Calculated properties

DFT-LDA run on IrPTe (Pca2_1, no. 29) (remark: doubtful: it includes the strain energy of another functional's geometry) finished: ΔHf = -0.56 eV/atom
AM05 run on K2SeS (P6_3mc, no. 186) finished: ΔHf = -0.89 eV/atom
vdW-DF-cx run on Cd2Ga2O5 (R3m) (remark: doubtful: it includes the strain energy of another functional's geometry) finished: ΔHf = -1.47 eV/atom
DFT-LDA run on Sc4SSeTe4 (Pm, no. 6) finished: ΔHf = -1.45 eV/atom
PET-OMat-S (machine-learned potential) run on Sn2S3Te (Pmn2_1, no. 31) (remark: doubtful: it includes the strain energy of another functional's geometry) finished: ΔHf = -0.26 eV/atom
DFT (r2SCAN) run on WTa3CN3 (Pm, no. 6) finished: ΔHf = -1.01 eV/atom
r2SCAN+rVV10+SOC run on W3MoN8 (P-6m2, no. 187) finished: ΔHf = -0.43 eV/atom
DFT (PBEsol) run on MgWO4 (Cmcm) finished: ΔHf = -2.43 eV/atom [measured: MgWO4 (P2/c): formation enthalpy -345.2 kcal/mol (298 K)]
LAK run on TaTiN2 (Pmn21) (remark: doubtful: it includes the strain energy of another functional's geometry) finished: ΔHf = -1.10 eV/atom
vdW-DF-C09 run on ZrHfCSe (P-6m2, no. 187) (remark: doubtful: it includes the strain energy of another functional's geometry) finished: ΔHf = -1.35 eV/atom
DFT (r2SCAN) run on Ir2Mn (Cmmm, no. 65) finished: ΔHf = -0.25 eV/atom
LAK run on BiBaRb (P6_3/mmc, no. 194) finished: ΔHf = -0.80 eV/atom
OFR2 run on Al2Rh (C2/m) (remark: doubtful: it includes the strain energy of another functional's geometry) finished: ΔHf = -0.60 eV/atom
hybrid DFT (HSE06) run on HgCdS2 (P3m1, no. 156) finished: ΔHf = -0.52 eV/atom
DFT (PBEsol) run on Ni2Ti (Cmcm, no. 63) finished: ΔHf = -0.44 eV/atom
RPA@r2SCAN run on SnSrSe2 (R-3m, no. 166) finished: ΔHf = -1.34 eV/atom
RPA@r2SCAN run on L12 Ir3Ti (Pm-3m, no. 221) finished: ΔHf = -0.74 eV/atom
WC run on AlPdBaSi2 (I4mm, no. 107) finished: ΔHf = -0.53 eV/atom
DFT (PBEsol) run on Mg7BaO8 (P-6m2, no. 187) finished: ΔHf = -2.37 eV/atom
hybrid DFT (HSE06) run on Hf2Zr3Zn (P4/mmm) (remark: doubtful: it includes the strain energy of another functional's geometry) finished: ΔHf = -0.05 eV/atom
LAK run on Pb3SnBa2O6 (P1, no. 1) (remark: doubtful: it includes the strain energy of another functional's geometry) finished: ΔHf = -1.97 eV/atom
SevenNet-0 (machine-learned potential) run on Ca2Mg3La (P4/mmm) finished: ΔHf = -0.09 eV/atom
SevenNet-0 (machine-learned potential) run on Ta2Nb2As5P3 (P1) finished: ΔHf = -0.55 eV/atom
PET-OMAD-S (machine-learned potential) run on Hg5STe4 (Imm2) finished: ΔHf = -0.13 eV/atom